Calculated properties

Formula  Symmetry  Method  Result
SnAl<sub>2</sub>SrSi  P3m1, no. 156  r²SCAN  Si 3p orbital occupancy per atom 3.5; band center ε_3p − E<sub>F</sub> of occupied Si states -2.89 eV
KCs<sub>2</sub>PBr<sub>6</sub>  P2<sub>1</sub>/c, no. 14  r2SCAN+rVV10  mean atoms-in-molecules (AIM) basin volume for Cs 41.0 Å^3; mean atoms-in-molecules (AIM) basin volume for K 19.7 Å^3; mean atoms-in-molecules (AIM) basin volume for P 14.0 Å^3; mean atoms-in-molecules (AIM) basin volume for Br 39.9 Å^3
Zn<sub>4</sub>Cu<sub>3</sub>Y<sub>2</sub>  Fmmm, no. 69  r²SCAN  Y 4d orbital occupancy per atom 2.7; band center ε_4d − E<sub>F</sub> of occupied Y states -2.35 eV; Cu 3d orbital occupancy per atom 9.8; band center ε_3d − E<sub>F</sub> of occupied Cu states -3.26 eV; Zn 3d orbital occupancy per atom 10; band center ε_3d − E<sub>F</sub> of occupied Zn states -7.64 eV
PtYbP  P-6m2, no. 187  r²SCAN  heat of formation -1.4 eV atom⁻¹